RPBE gives NaCuHg in P-6m2 (remark: doubtful: it relaxed to a cell whose proportions differ from the given one's by over 8%) a volume of 20.7 Å³/atom.